First-principles data

the (010) NbPtGe surface in P2₁/m (5.8 Å thick film) was studied in GGA-PBEsol, where its surface energy σ equals 2.14 J/m2.

The (110) surface of lithium chloride (LiCl) in F4̄3m (15.4 Å thick film) was studied in LDA, where its surface energy σ equals 0.33 J/m2.

Within r²SCAN, the (100) ZrAsS surface in Immm (3.6 Å thick film) is found to have a surface energy σ of 0.95 J/m2.

Within PET-OMat-S (machine-learned potential), the (101̄0) V₂Mo₃Cr₄ surface in P3̄m1 (10.9 Å thick film) is found to have a surface energy σ of 3.09 J/m2.

The (001) surface of Ra2GeO4 in I4/mmm (20.0 Å film) was studied in r²SCAN, where its surface energy σ equals 0.27 J/m2.

Within GGA-PBEsol, the (110) CrMn₂Si surface in P4/mmm (7.9 Å thick film) (remark: doubtful) is found to have a surface energy σ of 2.70 J/m2.

The (110) surface of Ni2Cu in C2/c (10.7 Å film) was studied in EAM (force field), where its surface energy σ equals 3.00 J/m2.

the (100) SrCo₂N₂ surface in I4/mcm (6.0 Å thick film) was studied in HISS (remark: doubtful: it includes the strain energy of another functional's geometry), where its surface energy σ equals 1.27 J/m2.

Within rigid-ion Morse (force field), the (112̄0) delafossite ScCuO₂ surface in R3̄m (8.0 Å thick film) is found to have a surface energy σ of 1.19 J/m2.

Within r2SCAN+rVV10, the (001) Pb₂PdCl₆ surface in P2₁/c (12.1 Å thick film) (remark: doubtful: it includes the strain energy of another functional's geometry) is found to have a surface energy σ of 0.30 J/m2.

the (110) Nb₅Mo₄Al surface in P4/mmm (9.1 Å thick film) was studied in MACE-MPA-0 (machine-learned potential), where its surface energy σ equals 2.26 J/m2.

Within GGA-PBEsol, the (010) surface of Cs2SrZn2Se4 in C2/m (4.2 Å film) is found to have a surface energy σ of 0.39 J/m2.

the (010) SrZn₂Al₅ surface in Immm (14.6 Å thick film) was studied in MACE-MPA-0 (machine-learned potential), where its surface energy σ equals 0.85 J/m2.

the (100) Cs₂PtH₄ surface in P4₂/mnm (12.2 Å thick film) was studied in vdW-DF3-opt1 (remark: doubtful: it includes the strain energy of another functional's geometry), where its surface energy σ equals 0.24 J/m2.

Within MACE-MPA-0 (machine-learned potential), the (0001) Pd₃Zn₂Al₂ surface in R3̄m (20.4 Å thick film) is found to have a surface energy σ of 1.00 J/m2.

Within r²SCAN, the (100) U₂Co₂Sn surface in P4/mbm (3.6 Å thick film) (remark: doubtful: it includes the strain energy of another functional's geometry) is found to have a surface energy σ of 1.53 J/m2.

Within r²SCAN, the (010) surface of AuGaTe3 in P-1 (6.4 Å film) (remark: doubtful: it includes the strain energy of another functional's geometry) is found to have a surface energy σ of 0.17 J/m2.

The (11-20) surface of Ba2SrZn2Ga2 in R-3m (6.7 Å film) was studied in GGA-PBEsol, where its surface energy σ equals 0.67 J/m2.

Within HSE, the (101̄1) Ti₂PdCu₂Zn₂ surface in R3̄m (10.8 Å thick film) (remark: doubtful: it includes the strain energy of another functional's geometry) is found to have a surface energy σ of 1.96 J/m2.

Within LDA, the (110) Y₈Zn₂In surface in C2/m (14.4 Å thick film) (remark: doubtful: it includes the strain energy of another functional's geometry) is found to have a surface energy σ of 1.37 J/m2.

Within r²SCAN, the (110) Rh₂ZnGe surface in P4/mmm (6.4 Å thick film) is found to have a surface energy σ of 1.27 J/m2.

The (001) surface of Te in Pm-3m (13.0 Å film) was studied in LDA, where its surface energy σ equals 0.29 J/m2.

Within GGA-PBEsol, the (112̄0) rhombohedral barium cerate surface (9.4 Å thick film) is found to have a surface energy σ of 0.82 J/m2.

The (110) surface of Ca3Pt4Ga2 in C2/m (7.8 Å film) was studied in r2SCAN+SOC (remark: doubtful: it includes the strain energy of another functional's geometry), where its surface energy σ equals 1.12 J/m2.

the (110) Pd₈Zn₂Sb surface in C2/m (11.6 Å thick film) was studied in vdW-DF-cx (remark: doubtful: it includes the strain energy of another functional's geometry), where its surface energy σ equals 1.92 J/m2.

Within PET-OMat-S (machine-learned potential), the (112̄0) ScZrSnC surface in P6₃mc (8.3 Å thick film) is found to have a surface energy σ of 1.58 J/m2.

Within LDA, the (112̄0) La₂CuSi surface in R3m (6.3 Å thick film) (remark: doubtful: it includes the strain energy of another functional's geometry) is found to have a surface energy σ of 1.15 J/m2.

Within HSE, the (110) VPt₈ surface in I4/mmm (11.7 Å thick film) (remark: doubtful: it includes the strain energy of another functional's geometry) is found to have a surface energy σ of 1.85 J/m2.

Within r2SCAN+SOC, the (100) Li₂SrAsH surface in Cmcm (8.4 Å thick film) (remark: doubtful: it includes the strain energy of another functional's geometry) is found to have a surface energy σ of 0.71 J/m2.

the (101) Mo₄BSi surface in P4/mcc (7.4 Å thick film) was studied in GGA-PBEsol, where its surface energy σ equals 2.88 J/m2.

the (010) CoNiCu₄ surface in Cm (3.7 Å thick film) was studied in GGA-PBEsol, where its surface energy σ equals 2.16 J/m2.

Within HSE, the (100) Na₃LiWO₅ surface in P1̄ (10.4 Å thick film) is found to have a surface energy σ of 0.89 J/m2.